DFT results

r²SCAN with HSE06 band edges gives Ta_Mg in rutile F₂Mg in P4₂/mnm (remark: an unsure finite-size correction) a zero-phonon line for hole capture in charge state +1 of 5.03 eV, a structural relaxation energy after a defect of charge +1 captures a hole of 1.65 eV, a mean phonon energy ħω for hole capture at q = +1 of 67 meV, a lower limit on the Huang–Rhys factor for hole capture by a center of charge +1 of 24.8, a classical hole capture barrier from the configuration coordinate diagram (initial charge +1) of 1.73 eV and an emission FWHM at 300 K for hole capture in charge state +1 of 0.84 eV. DD-RSH-CAM gives Ta_Ba in tetragonal perovskite BaO₃Ti (remark: the perfect host is probably unstable at 0 K) a zero-phonon line for hole capture in charge state +2 of 3.36 eV, a structural relaxation energy after a defect of charge +2 captures a hole of 1.28 eV, a mean phonon energy ħω for hole capture at q = +2 of 80 meV, a lower limit on the Huang–Rhys factor for hole capture by a center of charge +2 of 16.0, a classical hole capture barrier from the configuration coordinate diagram (initial charge +2) of 0.85 eV and a luminescence peak if a centre of charge +2 captures a hole radiatively of 2.09 eV. r²SCAN with HSE06 band edges + a polaron self-interaction correction gives Ga on Si's site in Si2CN4 in Aea2 (remark: this method missed its lab check on levels) a zero-phonon line for electron capture in charge state 0 of 4.40 eV, a d_FC (electron capture, initial charge state 0) of 0.73 eV, an average phonon energy ⟨ħω⟩ for electron trapping at a defect of charge 0 of 83 meV, a lower bound on the Huang–Rhys factor S for electron capture in charge state 0 of 8.7, a classical energy barrier to non-radiative electron capture by the defect in charge state 0 of 4.63 eV and a 300 K emission peak width (FWHM) for capture of a CBM electron by the 0 charge state of 0.60 eV. r²SCAN with HSE06 band edges gives Cr on Ta's site in B-Ta2O5 in C2/c (remark: a charge may not be stable; this method missed its lab check on levels) a zero-phonon line for electron capture in charge state -1 of 2.48 eV, a d_FC (electron capture, initial charge state -1) of 1.15 eV, an average phonon energy ⟨ħω⟩ for electron trapping at a defect of charge -1 of 80 meV, a lower bound on the Huang–Rhys factor S for electron capture in charge state -1 of 14.4, a classical energy barrier to non-radiative electron capture by the defect in charge state -1 of 0.39 eV and a 300 K emission peak width (FWHM) for capture of a CBM electron by the -1 charge state of 0.75 eV.